We ran DFT-r2SCAN on Sr$_{3}$In$_{11}$ [C2/m] and found that its D(E) averaged from about 0.4 eV below to about 0.4 eV above E$_{F}$ is 0.363 states/eV per atom.